DFT results

Calculations on ordered Sc0.25Al0.25In0.5N (P2/c, no. 13) (2:2 superlattice) with PET-OMat-S (machine-learned potential) yield a G_VRH of 102.8 GPa and a polycrystalline Young's modulus (Hill) of 259.1 GPa.
With PET-OMAD-S (machine-learned potential), we obtain for In2Al2As2BiSb (Pmm2, no. 25) (1:1 superlattice) a G_VRH of 22.12 GPa and a polycrystalline Young's modulus (Hill) of 57.78 GPa.